Calculated properties

transition-state theory on r2SCAN+rVV10 predicts that a single adsorbed molybdenum atom on (110)-oriented copper strained 1.5% in biaxial tension (remark: not checked against measurements; the adatom is metastable, as it's lower once it enters or rearranges the surface) has a rate per path of hopping in the easiest direction (25 °C) of 4.4e+09 s⁻¹, a rate per path of hopping in the easiest direction (100 °C) of 1.4e+10 s⁻¹ and a rate per path of hopping in the easiest direction (250 °C) of 5.5e+10 s⁻¹. rev-vdW-DF2 predicts that the conversion of cyclo[CH(SiI)CHCHCHCH]* to cyclo[CH(Si)CHCHCHCH]* + I* over Si-terminated t-MoSi2(112) (t = tetragonal) (remark: close to its periodic image, so may depend on the cell's size; the saddle is mainly another motion than the bond's breaking) has a I-Si distance in the transition state (breaking bond) of 3.56 Å, a magnitude of the transition state's imaginary frequency (rigid slab) of 89 cm-1, a net Bader charge on the adsorbate in the transition state of -0.84 e and a zero-point correction to the forward barrier of -0.04 eV.